Simulation summary

With rev-vdW-DF2, we obtain for h-boron nitride ((0001) biaxial strain, ε∥ = +1%, ε⊥ = 0) an electron effective mass of 0.52 m_e.